Compound & Space group & System & Theory & Remark & Result \\
\hline
trigonal SnSi5C6 & P3m1, No. 156 & neutral silicon vacancy (site 1 of 5), 36 atoms per supercell, pure elements as reference & PBE & - & E_form 7.07 eV \\
trigonal Si2CGe (11-20) surface & P3m1, No. 156 & film thickness 10.3 Å & SCAN & - & theoretical energy gap 0.00 eV \\
orthorhombic La2TeSO2 & Aem2, No. 39 & - & PBE & - & ⟨dNN⟩ for Te 2.473 Å \\
TaVP2 & C2 & Fe substituting for V (site 2 of 2), 16.7% Fe & PBE & doubtful: the moment doesn't fit the electron count, so bands are partly filled on this k-mesh & net spin magnetization integrated over the cell 2.605 μ_B; highest spin moment of any atom 1.968 μ_B \\
Mg3ZnO4 & C2/m & - & HSE06 & - & theoretical energy gap 4.81 eV \\
cubic NiRu3Si8 & Pm-3m, No. 221 & - & PET-OMat-S (machine-learned potential) & - & Hill-averaged shear modulus GH 50.69 GPa; E_VRH 137.5 GPa; ω_max(Γ) of the simulation cell 364.1 1/cm \\
tetragonal BaSrTi2O6 (BST50) & P4mm, No. 99 & indium atom occupying a titanium lattice site (site 1 of 2), substituted fraction x = 1/8 & RPBE & doubtful: it includes the strain energy of another functional's geometry & substitutional energy 6.77 eV \\
Mg3Sn & P63/mmc & (0001) surface, 5.2 Å film & r2SCAN & - & surface energy σ 0.57 J/m² \\
Cr3GeN & P-421m & (100) surface, 10.6 Å film & PBEsol & doubtful: the average over energy may be far from the value at the Fermi level itself, and can even change the other way & DOS within ~0.2 eV of EF 0.996 states/eV per atom \\
ZnSiO3 & C2/m & neutral Si vacancy, 30-atom cell, from the pure elements & PBEsol & - & E_form 12.21 eV \\
Ti2NbN3 & Immm & - & PBE & - & V/N 10.0 Å³ per atom \\
trigonal InGa2SbAs2 (11-20) surface & P3m1, No. 156 & film thickness 4.3 Å & LDA & doubtful: it includes the strain energy of another functional's geometry & surface energy σ 0.55 J/m² \\
mitrofanovite Pt3Te4 & - & neutral tellurium vacancy (site 1 of 2), 28 atoms per supercell & PBE & - & avg. 1NN radial relaxation around the defect (+ outward, − inward) 0.080 Å; displacement d_max of the most displaced host atom 0.297 Å \\
monoclinic ZrTiGe2Si2 & C2, No. 5 & - & PBEsol & - & V/N 15.8 Å³ per atom \\
monoclinic GeSnO4 & C2, No. 5 & - & PBEsol & - & calculated density 3.799 g/cc; average nearest-neighbor distance 1.835 Å; unit cell dimension a 9.133 Å; unit cell dimension b 5.311 Å; c lattice constant 9.207 Å; conventional unit cell angle β 91.44 deg \\
orthorhombic SnSiGe2 & Fmm2, No. 42 & - & PBE+D3 & doubtful: it includes the strain energy of another functional's geometry & ΔEf 0.18 eV per atom \\